PBEsol gives Mg3Hg2STe4 [No. 160] a bulk modulus K of 40 GPa. HSE06 predicts that the magnesium mercury zinc sulfide MgHgZnS3 [No. 44] has a theoretical E_gap of 2.3 eV. HSE06 gives Hf2Mo3 [R-3m] a volume per atom of 18 Å3/atom. rev-vdW-DF2 predicts that YSiTe3 [No. 162] has a theoretical E_gap of 0.7 eV. HSE06 predicts that Pb6S2SeTe3 [No. 47] has a theoretical min. direct gap of 0.433 eV. r²SCAN+D3(BJ) predicts that tin monophosphide [No. 164] has a G_Hill of 25.71 GPa, a Hill-averaged Young's modulus of 62.11 GPa, a C11 of 115.8 GPa, a C12 of 30.84 GPa, a C13 of 21.55 GPa and a C33 of 26.13 GPa. r2SCAN gives the barium lead molybdenum oxide Ba2PbMoO6 [No. 12] (remark: doubtful) a direction-averaged hole mass mh (harmonic mean) of 0.389 m₀. MACE-MPA-0 (machine-learned potential) gives NaBa2O6Br [No. 225] a vL (polycrystal) of 4.732 km s⁻¹, a transverse elastic wave velocity in the polycrystal of 2.681 km s⁻¹ and a Debye temperature from elastic constants of 365.9 K. PBEsol predicts that the scandium manganese silicide ScMnSi [No. 129] has a C44 of 68.33 GPa and a Poisson's ratio νH in the Hill approximation of 0.283. PBEsol predicts that the copper molybdenum oxide Cu2Mo2O7 [No. 2] has a frequency of the lowest Γ-point optical mode (negative values denote imaginary frequencies) of 44.89 1/cm. r²SCAN+D3(BJ) predicts that hexagonal close-packed aluminum (under uniaxial strain of -1.6% in the [0001] direction) has a D(E) averaged from about 0.2 eV below to about 0.2 eV above EF of 0.384 states/eV per atom and a mean Fermi speed of 14.85 10⁵ m/s. HSE06 gives the lutetium bismuth oxide LuBiO4 [No. 14] a formation energy of -2.0 eV/atom.